Calculated properties

Compound & Symmetry & Case & Method & Remark & Surface formation energy [J m-2] & experiment \\
\hline
LiBC & P6₃/mmc, #194 & (112̄0) face, 8.2 Å film & PET-OMAD-S (machine-learned potential) & - & 3.0 & - \\
BN & F4̄3m, #216 & (110) face, 3.8 Å film & PBE & - & 3.0 & - \\
Pd & Fm3̄m, #225 & (110) face, 11.1 Å film & LDA & doubtful: it includes the strain energy of another functional's geometry & 2.2 & Pd (fcc, Fm-3m): mean surface energy = 2.1 J/m² \\
Ag₂InN₂I & I4̄m2, #119 & (100) face, 6.4 Å film & PET-OMAD-S (machine-learned potential) & - & 0.6 & - \\
YNbO₄ (yttrium niobium oxide) & P2/c, #13 & (001) face, 7.9 Å film & MACE-MPA-0+D3(BJ) (machine-learned potential) & - & 1.1 & - \\
baddeleyite TiO₂ & - & (001) face, 7.5 Å film & SevenNet-0 (machine-learned potential) & - & 0.6 & TiO2 (rutile, P42/mnm): mean surface energy = 2.2 J/m² (calorimetry) \\
fluorite-type CoSi₂ & - & (111) face, 12.4 Å film & PET-OMat-S (machine-learned potential) & - & 1.3 & - \\
PbBi intermetallic & P4/mmm, #123 & (110) face, 7.5 Å film & r2SCAN & - & 0.4 & - \\
TiTaNbC₃ (titanium tantalum niobium carbide) & I4mm, #107 & (110) face, 8.8 Å film & PBEsol & - & 1.7 & - \\
orthorhombic NiGe & Pnma & (010) surface, 5.2 Å film & r2SCAN & doubtful: it includes the strain energy of another functional's geometry & 1.5 & - \\
SrCaPBr & P4/mmm & (110) surface, 6.1 Å film & SevenNet-l3i5 (machine-learned potential) & - & 0.3 & - \\
RuNiGe2 & P21 & (100) surface, 14.3 Å film & PET-OMat-S (machine-learned potential) & - & 1.3 & - \\
ZrGeSi & C2/c, #15 & (001) face, 11.3 Å film & PBE & doubtful: it includes the strain energy of another functional's geometry & 1.5 & - \\
Hg₂Mg₃S₄Se & R3m, #160 & (112̄0) face, 8.2 Å film & PBEsol & - & 0.4 & - \\
rutile SnO2 & P42/mnm & (100) surface, 7.3 Å film & PBE & - & 1.1 & - \\
CrTi3ZrN5 & I4mm & (110) surface, 8.6 Å film & r2SCAN & doubtful: it includes the strain energy of another functional's geometry & 1.2 & - \\